First-principles data

## amorphous Ta2O5 film surface with an areal OH density of 4.7/nm², HfCl4 adsorbed on a full inhibitor layer of butylphosphonic acid (bound by BuPO3H2 + OH* → PC4H10O3* + H2O; 4.7 per nm²), 1.27 nm² cell, gas at 10 Pa
transition-state theory on optB88-vdW//r²SCAN+rVV10 results
remark: not checked against measurements; one patch of a glass that a learned potential made; the slab has a lower form; with estimated vibrations
log10 of the equilibrium fractional coverage of the molecular (non-dissociated) precursor state at 250 °C, ignoring its reactions: -7.1

## amorphous MoO3 with 4.1 OH per nm² (a model of molybdenum's native oxide), tricarbonyl(cycloheptatriene)molybdenum adsorbed, 1.46 nm² cell, gas at 10 Pa
transition-state theory on rev-vdW-DF2//r²SCAN+rVV10 results
remark: not checked against measurements; an electron probably moves on adsorption; one patch of a glass that a learned potential made
log10 of the equilibrium fractional coverage of the molecular (non-dissociated) precursor state at 250 °C, ignoring its reactions: -5.6

## clean molybdenum (110) surface, HfCl4 adsorbed on a full inhibitor layer of pyridine (bound by pyridine → C5H4N* + ½ H2; 4.6 per nm²), less one molecule per cell,, 1.54 nm² cell, gas at 10 Pa
transition-state theory on r²SCAN+rVV10 results
remark: not checked against measurements; the inhibitors move aside, over an unknown barrier; with estimated vibrations
log10 of the equilibrium fractional coverage of the molecular (non-dissociated) precursor state at 250 °C, ignoring its reactions: -0.2

## a-Si3N4 with 4.3 NH2/nm² and 4.3 NH/nm², HfCl4 adsorbed on a full inhibitor layer of methanesulfonic acid (bound by MeSO3H + NH2* → CH3SO3* + NH3; 3.4 per nm²), 1.16 nm² cell, gas at 10 Pa
transition-state theory on optB88-vdW//r²SCAN+rVV10 results
remark: not checked against measurements; one patch of a glass that a learned potential made; the slab has a lower form; with estimated vibrations
log10 of the equilibrium fractional coverage of the molecular (non-dissociated) precursor state at 250 °C, ignoring its reactions: -0.4

## amorphous Al2O3 film surface with an areal OH density of 7.2/nm², ethanethiol adsorbed, 1.11 nm² cell, gas at 10 Pa
transition-state theory on optB88-vdW//r²SCAN+rVV10 results
remark: not checked against measurements; one patch of a glass that a learned potential made; the slab has a lower form
log10 of the equilibrium fractional coverage of the molecular (non-dissociated) precursor state at 250 °C, ignoring its reactions: -5.0

## methylated a-SiO2 (SiOCH model) with 2.8 Si-CH3 and 1.4 OH per nm², acetic acid adsorbed, 1.45 nm² cell, gas at 10 Pa
transition-state theory on HSE06-D3(BJ)//r²SCAN+rVV10 results
remark: not checked against measurements; a lower, reacted state exists; one patch of a glass that a learned potential made; the slab may have a lower form
log10 of the equilibrium fractional coverage of the molecular (non-dissociated) precursor state at 250 °C, ignoring its reactions: -5.4

## clean tungsten (110) surface, H2O adsorbed on a full inhibitor layer of acetylacetone (enol) (bound by Hacac → C5H7O2* + ½ H2; 2.7 per nm²), 1.48 nm² cell, gas at 10 Pa
transition-state theory on rev-vdW-DF2//r²SCAN+rVV10 results
remark: r2SCAN+rVV10 missed its lab check on layers' densities and losses
log10 of the equilibrium fractional coverage of the molecular (non-dissociated) precursor state at 250 °C, ignoring its reactions: -10.1

## amorphous HfO2 film surface with an areal OH density of 6.7/nm², HfI4 adsorbed, 1.19 nm² cell, gas at 10 Pa
transition-state theory on r²SCAN+rVV10 results
remark: not checked against measurements; one patch of a glass that a learned potential made
log10 of the equilibrium fractional coverage of the molecular (non-dissociated) precursor state at 250 °C, ignoring its reactions: 0.0

## AlN(0001) (3 NH2 + 1 NH3 on every four surface Al atoms) with the surface product of N-H* + MoF6 → N-MoF5* + HF, H2 adsorbed, 1.00 nm² cell, gas at 10 Pa
transition-state theory on r²SCAN+rVV10 results
remark: not checked against measurements; the polar slab has an unscreened field; the precursor's own reaction is doubtful; the reference surface relaxed to a lower form
log10 of the equilibrium fractional coverage of the molecular (non-dissociated) precursor state at 250 °C, ignoring its reactions: -7.9

## bare TiN(100) surface, TiCl4 adsorbed, 1.16 nm² cell, gas at 10 Pa
transition-state theory on optB88-vdW//r²SCAN+rVV10 results
remark: not checked against measurements
log10 of the equilibrium fractional coverage of the molecular (non-dissociated) precursor state at 250 °C, ignoring its reactions: 0.0

## clean ruthenium (0001) surface, MoO2Cl2 adsorbed on a full inhibitor layer of acetic acid (bound by AcOH → C2H3O2* + ½ H2; 7.6 per nm²), 1.57 nm² cell, gas at 10 Pa
transition-state theory on optB88-vdW//r²SCAN+rVV10 results
remark: not checked against measurements; the adsorbed precursor is ionized, so this holds only at about one per cell; with estimated vibrations
log10 of the equilibrium fractional coverage of the molecular (non-dissociated) precursor state at 400 °C, ignoring its reactions: -7.4

## hydroxylated monoclinic ZrO2(-111), with 4.5 bridging OH per nm², carrying the product of O-H* + Ru(tmm)(CO)3 → O-Ru(CO)3(tmm·H)*, H2 adsorbed, 1.33 nm² cell, gas at 10 Pa
transition-state theory on rev-vdW-DF2//r²SCAN+rVV10 results
remark: not checked against measurements
log10 of the equilibrium fractional coverage of the molecular (non-dissociated) precursor state at 250 °C, ignoring its reactions: -8.5

## bare TiSi2(001) in the C54 phase, MoOF4 adsorbed, 1.57 nm² cell, gas at 10 Pa
transition-state theory on r²SCAN+rVV10 results
remark: not checked against measurements; a lower, reacted state exists; the slab has a lower form
log10 of the equilibrium fractional coverage of the molecular (non-dissociated) precursor state at 250 °C, ignoring its reactions: 0.0

## clean copper (111) surface, tetrakis(tert-butoxo)hafnium adsorbed on a full inhibitor layer of acetic acid (bound by AcOH → C2H3O2* + ½ H2; 6.7 per nm²), 1.48 nm² cell, gas at 10 Pa
transition-state theory on r²SCAN+rVV10 results
remark: not checked against measurements; with estimated vibrations
log10 of the equilibrium fractional coverage of the molecular (non-dissociated) precursor state at 250 °C, ignoring its reactions: -11.3

## Cu2O(100) model of the Cu native oxide, with 5.6 bridging OH sites per nm², HfCl4 adsorbed on a full inhibitor layer of (dimethylamino)trimethylsilane (bound by SiMe3(NMe2) + H* → SiC3H9* + C2H7N; 2.8 per nm²), 1.43 nm² cell, gas at 10 Pa
transition-state theory on optB88-vdW//r²SCAN+rVV10 results
remark: not checked against measurements; with estimated vibrations
log10 of the equilibrium fractional coverage of the molecular (non-dissociated) precursor state at 250 °C, ignoring its reactions: -8.8

## amorphous TiO2 with 4.1 OH per nm², MoO2Cl2 adsorbed on a full inhibitor layer of ethanol (bound by EtOH + OH* → C2H5O* + H2O; 4.1 per nm²), 1.46 nm² cell, gas at 10 Pa
transition-state theory on ωB97M-V//r²SCAN+rVV10 results
remark: not checked against measurements; one patch of a glass that a learned potential made; with estimated vibrations
log10 of the equilibrium fractional coverage of the molecular (non-dissociated) precursor state at 400 °C, ignoring its reactions: -6.4